Q: What does HSE06 give for Cd6Zn3HgSe2Te8 in Pm (remark: doubtful: it includes the strain energy of another functional's geometry)?
A: The energy of mixing from Cd3Hg2SeTe4 and Cd3Zn2SeTe4 in the R3m structure is 0.485 meV/atom.